First-principles data

methylated amorphous SiO2 (a model of SiOCH), with 2.8 Si-CH3 and 1.4 OH per nm², reaction Hacac → acac* + H* (by O-H scission, opening one of the surface's Si-O bonds; Hacac = acetylacetone (enol)), 1.45 nm² cell, gas at 10 Pa by transition-state theory on rev-vdW-DF2//r²SCAN+rVV10 (remark: this method missed its lab check on sticking probabilities; a lower path may exist; one patch of a glass that a learned potential made; the slab may have a lower form; with estimated vibrations) → log10 of the site-normalised net rate (s⁻¹) at 150 °C, parallel reactions not considered -13.1, log10 of the site-normalised net rate (s⁻¹) at 250 °C, parallel reactions not considered -10.9, log10 of the site-normalised net rate (s⁻¹) at 350 °C, parallel reactions not considered -9.4, log10 of the site-normalised net rate (s⁻¹) at 450 °C, parallel reactions not considered -9.1
TiN (100), bare, reaction MoO2Cl2 → MoO2Cl2* (between the inhibitors) at a full inhibitor layer of pivalic acid (bound by tBuCOOH → C5H9O2* + ½ H2; 3.9 per nm²), less one molecule per cell,, surface cell area 1.78 nm², p = 10 Pa by transition-state theory on r²SCAN+rVV10 (remark: not checked against measurements; from a constrained structure, not a true saddle; the adsorbed precursor is ionized, so this holds only at about one per cell; the top may be a constrained point on the way into the layer; with estimated vibrations) → log10 of the site-normalised net rate (s⁻¹) at 250 °C, parallel reactions not considered 3.2, log10 of the site-normalised net rate (s⁻¹) at 400 °C, parallel reactions not considered 2.1, log10 of the site-normalised net rate (s⁻¹) at 550 °C, parallel reactions not considered 1.5
amorphous Si3N4 with surface densities of 4.3 NH2 and 4.3 NH per nm², reaction N-H* + Hf(NMe2)4 → N-Hf(NMe2)3* + HNMe2 (Hf(NMe2)4 = tetrakis(dimethylamido)hafnium) at a full inhibitor layer of hexafluoroacetylacetone (enol) (bound by Hhfac + NH2* → C5HO2F6* + NH3; 1.7 per nm²), surface cell area 1.16 nm², p = 10 Pa by transition-state theory on r²SCAN+rVV10 (remark: not checked against measurements; its edge-sharing tetrahedra may be unusually reactive; one patch of a glass that a learned potential made; the slab has a lower form; with estimated vibrations) → log10 of the site-normalised net rate (s⁻¹) at 150 °C, parallel reactions not considered -20.4, log10 of the site-normalised net rate (s⁻¹) at 250 °C, parallel reactions not considered -17.8, log10 of the site-normalised net rate (s⁻¹) at 350 °C, parallel reactions not considered -16.0
bare W(110), reaction Hhfac → C5HF6O2* + H* (by C-H scission; Hhfac = hexafluoroacetylacetone (enol)), 1.13 nm² cell, gas at 10 Pa by transition-state theory on rev-vdW-DF2//r²SCAN+rVV10 (remark: this method missed its lab check on sticking probabilities; assumes that the H is carried off; with estimated vibrations) → log10 of the site-normalised net rate (s⁻¹) at 150 °C, parallel reactions not considered 1.0, log10 of the site-normalised net rate (s⁻¹) at 250 °C, parallel reactions not considered 3.4, log10 of the site-normalised net rate (s⁻¹) at 350 °C, parallel reactions not considered 4.1, log10 of the site-normalised net rate (s⁻¹) at 450 °C, parallel reactions not considered 4.1
bare Mo(110) surface, reaction MoO2Cl2 → MoO2Cl* + Cl* at a full inhibitor layer of C6H6 (bound by C6H6 → C6H5* + ½ H2; 2.6 per nm²), surface cell area 1.54 nm², p = 10 Pa by transition-state theory on r²SCAN+rVV10 (remark: not checked against measurements; from a constrained structure, not a true saddle; the inhibitors move aside, over an unknown barrier; the rate leaves out the wait in a deeper state, so may be far too fast; the top may be a constrained point on the way into the layer; with estimated vibrations) → log10 of the site-normalised net rate (s⁻¹) at 250 °C, parallel reactions not considered 4.2, log10 of the site-normalised net rate (s⁻¹) at 400 °C, parallel reactions not considered 4.1, log10 of the site-normalised net rate (s⁻¹) at 550 °C, parallel reactions not considered 3.6
bare Cu(111) surface, reaction RuO4 → RuO4* (between the inhibitors) at a full inhibitor layer of 1,2,4-triazole (bound by triazole → C2H2N3* + ½ H2; 5.4 per nm²), surface cell area 1.48 nm², p = 10 Pa by transition-state theory on optB88-vdW//r²SCAN+rVV10 (remark: not checked against measurements; a structure isn't fully relaxed; from a constrained structure, not a true saddle; the inhibitors move aside, over an unknown barrier; the top may be a constrained point on the way into the layer; with estimated vibrations) → log10 of the site-normalised net rate (s⁻¹) at 150 °C, parallel reactions not considered 1.1, log10 of the site-normalised net rate (s⁻¹) at 250 °C, parallel reactions not considered 0.3, log10 of the site-normalised net rate (s⁻¹) at 350 °C, parallel reactions not considered -1.6
bare Ru(0001) surface, reaction Hf(MeCp)2Me(OMe) → C14H19HfO* + H* (by C-H scission; Hf(MeCp)2Me(OMe) = methoxo(methyl)bis(methylcyclopentadienyl)hafnium) at a full inhibitor layer of (dimethylamino)trimethylsilane (bound by SiMe3(NMe2) → SiC5H14N* + ½ H2; 1.9 per nm²), surface cell area 1.57 nm², p = 10 Pa by transition-state theory on optB88-vdW//r²SCAN+rVV10 (remark: not checked against measurements; an unconfirmed saddle; assumes that the H is carried off; the inhibitors move aside, over an unknown barrier; with estimated vibrations) → log10 of the site-normalised net rate (s⁻¹) at 150 °C, parallel reactions not considered -5.2, log10 of the site-normalised net rate (s⁻¹) at 250 °C, parallel reactions not considered -5.1, log10 of the site-normalised net rate (s⁻¹) at 350 °C, parallel reactions not considered -5.0
a-HfO2 with a surface OH coverage of 6.7 per nm², reaction O-H* + MoCl5 → O-MoCl4* + HCl at a full inhibitor layer of (dimethylamino)trimethylsilane (bound by SiMe3(NMe2) + H* → SiC3H9* + C2H7N; 2.5 per nm²), less one molecule per cell,, surface cell area 1.19 nm², p = 10 Pa by transition-state theory on HSE06-D3(BJ)//r²SCAN+rVV10 (remark: not checked against measurements; from a constrained structure, not a true saddle; one patch of a glass that a learned potential made; the true top may be higher; with estimated vibrations) → log10 of the site-normalised net rate (s⁻¹) at 250 °C, parallel reactions not considered -7.9, log10 of the site-normalised net rate (s⁻¹) at 400 °C, parallel reactions not considered -3.2, log10 of the site-normalised net rate (s⁻¹) at 550 °C, parallel reactions not considered -0.3
amorphous WO3 surface bearing 4.1 OH groups per square nanometer, a model of the native oxide on W metal, reaction C2H5O* + H* → EtOH at a full inhibitor layer of ethanol (bound by EtOH + OH* → C2H5O* + H2O; 3.4 per nm²), 1.46 nm² periodic slab model by transition-state theory on r²SCAN+rVV10 (remark: this method missed its lab check on layers' densities and losses; may be too low, as electrons probably enter the slab's coarsely sampled conduction band; one patch of a glass that a learned potential made; the loss may only thin the layer) → log10 of the site-normalised net rate (s⁻¹) at 150 °C, parallel reactions not considered -6.0, log10 of the site-normalised net rate (s⁻¹) at 250 °C, parallel reactions not considered -1.3, log10 of the site-normalised net rate (s⁻¹) at 350 °C, parallel reactions not considered 1.8, log10 of the site-normalised net rate (s⁻¹) at 450 °C, parallel reactions not considered 4.1
a-Al2O3 with a surface OH coverage of 7.2 per nm², reaction O-[C3H9Si]* + MoO2Cl2 → O-MoOCl2(O[C3H9Si])* at a full inhibitor layer of (diethylamino)trimethylsilane (bound by SiMe3(NEt2) + H* → SiC3H9* + C4H11N; 2.7 per nm²), surface cell area 1.11 nm², p = 10 Pa by transition-state theory on HSE06-D3(BJ)//r²SCAN+rVV10 (remark: not checked against measurements; one patch of a glass that a learned potential made; the product can fall back, so it assumes a further step that takes 1 s; the slab has a lower form; with estimated vibrations) → log10 of the site-normalised net rate (s⁻¹) at 250 °C, parallel reactions not considered -9.2, log10 of the site-normalised net rate (s⁻¹) at 400 °C, parallel reactions not considered -9.8, log10 of the site-normalised net rate (s⁻¹) at 550 °C, parallel reactions not considered -10.6
Si(100)-(2×1):H with one H per dimer atom, reaction Si-H* + SiH3(NSi2H6) → Si-SiH3* + disilazane, surface cell area 1.18 nm², p = 10 Pa by transition-state theory on HSE06-D3(BJ)//r²SCAN+rVV10 (remark: r2SCAN+rVV10 missed its lab check on sticking probabilities) → log10 of the site-normalised net rate (s⁻¹) at 150 °C, parallel reactions not considered -12.8, log10 of the site-normalised net rate (s⁻¹) at 250 °C, parallel reactions not considered -10.5, log10 of the site-normalised net rate (s⁻¹) at 350 °C, parallel reactions not considered -9.0, log10 of the site-normalised net rate (s⁻¹) at 450 °C, parallel reactions not considered -7.8
amorphous Si2N2O surface terminated with 1.7 NH2, 3.4 OH and 3.4 NH groups per nm², reaction O-H* + SiMe3(NMe2) → O-SiMe3* + HNMe2 (SiMe3(NMe2) = (dimethylamino)trimethylsilane), surface cell area 1.18 nm², p = 10 Pa by transition-state theory on HSE06-D3(BJ)//r²SCAN+rVV10 (remark: r2SCAN+rVV10 missed its lab check on sticking probabilities; its edge-sharing tetrahedra may be unusually reactive; one patch of a glass that a learned potential made; the slab has a lower form) → log10 of the site-normalised net rate (s⁻¹) at 150 °C, parallel reactions not considered -0.5, log10 of the site-normalised net rate (s⁻¹) at 250 °C, parallel reactions not considered -0.9, log10 of the site-normalised net rate (s⁻¹) at 350 °C, parallel reactions not considered -1.2, log10 of the site-normalised net rate (s⁻¹) at 450 °C, parallel reactions not considered -1.4